First-principles data

Compound & Space group & Functional & Result \\
\hline
Sb$_4$TeSe$_3$I$_4$ & #156 & rVV10 & lowest zone-centre optic mode frequency (negative when imaginary) 49.47 cm-1 \\
Ir$_3$Pb$_7$ & #229 & PBEsol & 589 nm reflectivity 57.23 %; n(589 nm) 4.039; extinction coefficient k at 589 nm 3.518; n(193 nm) 0.896; extinction coefficient k at 193 nm 2.356 \\